formula	space group	case	method	remark	smallest-magnitude principal value of the ²⁹Si hyperfine tensor [MHz]	median-magnitude eigenvalue of A(²⁹Si) [MHz]	largest-magnitude principal component of A(²⁹Si) [MHz]
Si₂N₂O	Cmc2₁	Al_Si-Al_Si pair, charge 0, spin 1, about C1 symmetry, nucleus: Si with 1 O at 1.61 Å and 3 N at 1.70 to 1.76 Å, 4.35 Å from the atom with the most spin	HSE06	the isotropic part lacks core polarization	12.2	12.5	12.6
α-quartz SiO₂	P3₂21	Zr_Si-Oᵢ pair, charge -1, spin 1/2, about C1 symmetry, nucleus: Si with 5 O at 1.66 to 1.79 Å, 1.79 Å from the atom with the most spin	HSE06	the isotropic part lacks core polarization	39.8	43.1	44.2
zinc blende SiGe	F4̄3m	Ga_Si-V_Si pair, an ordered alloy, charge 0, spin 1/2, about C1 symmetry, nucleus: Si with 4 Ge at 2.38 to 2.40 Å, 2.4 Å from the atom with the most spin	HSE06	the isotropic part lacks core polarization	-1.82	-4.22	-16.2
BN	F-43m	Si on B's site next to a vacancy of B, charge -1, spin 1/2, about Cs symmetry, nucleus: Si with 4 N at 1.62 to 1.74 Å, part of the defect, 3.97 Å from the atom with the most spin	HSE06	the isotropic part lacks core polarization	-0.19	-0.49	-2.09
diamond cubic Si	Fd3̄m	Au_Si-Ge_Si pair, charge +1, spin 1, about Cs symmetry, nucleus: Si with 3 Si at 2.34 to 2.37 Å and 1 Au at 2.43 Å, 2.43 Å from the atom with the most spin, mean of 2 alike	HSE06	the ground state is unsure; the isotropic part lacks core polarization	-21.5	-22.2	-66.9
4H-SiC	-	Ag_Si, 4H polytype, charge -2, spin 1/2, on the hexagonal site of Si, about C1 symmetry, nucleus: Si with 4 C at 1.81 to 1.90 Å, 1.81 Å from the atom with the most spin, mean of 2 alike	HSE06	the isotropic part lacks core polarization	16.2	16.4	16.9
HfSiO4	I41/amd	Mn on Hf's site, charge -2, spin 5/2, about D2d symmetry, nucleus: Si with 4 O at 1.60 to 1.64 Å, 3.61 Å from the atom with the most spin, mean of 4 alike	HSE06	the isotropic part lacks core polarization	-1.80	-1.84	-3.03
β-Si₃N₄	-	Rhᵢ, charge +2, spin 1/2, about Ci symmetry, nucleus: Si with 4 N at 1.72 to 1.76 Å, 3.5 Å from the atom with the most spin, mean of 2 alike	HSE06	the isotropic part lacks core polarization	2.86	3.60	4.15